DFT results

| Crystal | Case | Functional | Remark | ¹⁷O quadrupole coupling C_Q (eQV_zz/h) [MHz] |
|---|---|---|---|---|
| indium gallium oxide (amorphous, 2 In per 1 Ga) | O atom (bonded to 3 In and 1 Ga; to 2 In and 1 Ga without the defect; 3.65 Å from the defect) at an O vacancy holding two H (charge 0; as two H on metals; the missing O was bonded to 4 In; nearest metals In at 2.1 Å, In at 2.2 Å, In at 2.6 Å, In at 2.6 Å and In at 3.5 Å) | HSE06 on r2SCAN geometries | such values missed their lab check; a learned potential made the glass | -3.12 |
| amorphous InGaZnO4 | O atom (bonded to 2 In and 1 Zn; 3.24 Å from the defect) at an O vacancy holding one H (charge -1; as H on metal; the missing O was bonded to 2 In and 1 Ga; nearest metals In at 1.9 Å, In at 2.5 Å, Ga at 3.1 Å, Ga at 3.7 Å and Ga at 3.8 Å) | HSE06 on r2SCAN geometries | such values missed their lab check; a learned potential made the glass; it may ionize in a larger cell; metals trap two of the electrons, and in HSE06 such forms are almost never as stable as charge +1 | 5.01 |